optB88-vdW gives Ti2SrBaO6 [P4mm] an electron effective mass of 0.61 m_e.